DFT (r2SCAN) run on zinc-blende GaAs in F4̄3m, No. 216, arsenic-on-gallium antisite next to a gallium vacancy, charge -1, atom: Ga with 4 As at 2.42 to 2.48 Å, 3.9 Å from the defect finished: net Bader charge on Ga in the ground state = 0.64 e, change in Ga Bader charge relative to the perfect crystal = -0.03 e